Computed values

Pb15BiSe16 (Im-3m) by r²SCAN+rVV10 → formation energy -0.6 eV per atom